| compound | symmetry | system | functional | remark | overall reaction energy per atom removed [eV] |
|---|---|---|---|---|---|
| ScF3(100) at its fivefold site | - | reaction Sc* + 3 F* + DME(g) → Sc vacancy + ScF3(DME)(g) (DME = 1,2-dimethoxyethane) at a top Sc atom (originally bonded to 5 F), 1.62 nm² supercell | r²SCAN+rVV10 | not checked against measurements; includes a rearrangement of the surface; the vacancy's form may be peculiar to r2SCAN+rVV10 | 3.41 |
| AgCl (bulk) | Fm-3m | etch reaction AgCl(s) + HBr(g) → AgBr(g) + HCl(g) | r²SCAN+rVV10 | - | 2.20 |
| (-111)-oriented β-ZrF4 surface | - | reaction Zr* + 4 F* + 3 SiI4(g) → Zr vacancy + ZrFI3(g) + 3 SiFI3(g) at a top Zr atom (originally bonded to 6 F), 1.80 nm² supercell | HSE06-D3(BJ)//r²SCAN+rVV10 | r2SCAN+rVV10 missed its lab check on which materials etch | 1.91 |
| CuCl (bulk) | F-43m | etch reaction CuCl(s) + SMe2(g) → CuCl(SMe2)(g) | r²SCAN+rVV10 | - | 0.53 |